First-principles data

* Pt5FeTi4 [P4/mmm, #123]: r2SCAN meta-GGA net moment 0.04 μB/atom
* Tl2VBr4F2 [I4/mmm]: r2SCAN+U+rVV10 net moment 0.00 μB/atom
* PuAg2NaCl6 [R-3, #148]: r2SCAN+rVV10 net moment 0.50 μB/atom
* Pd7Zn [Fm-3m]: r2SCAN meta-GGA net moment 0.14 μB/atom
* Co2Ca2As2N [C2/m, #12]: r2SCAN meta-GGA net moment 0.00 μB/atom
* TiNi4Si2 [P42/mnm]: r2SCAN meta-GGA net moment 0.00 μB/atom
* NaBa3MoO6 [C2/c]: r2SCAN+U net moment 0.09 μB/atom
* Co4Fe3 [R3m, #160]: r2SCAN meta-GGA net moment 2.28 μB/atom
* InMnPt2 [I4/mmm, #139]: r2SCAN meta-GGA net moment 1.10 μB/atom
* Ru2FeSc3 [P4/mmm, #123]: r2SCAN meta-GGA net moment 0.00 μB/atom
* V2NbSi [Cmcm, #63]: r2SCAN meta-GGA net moment 0.00 μB/atom
* Ni6Fe2W [C2/m, #12]: r2SCAN meta-GGA net moment 0.80 μB/atom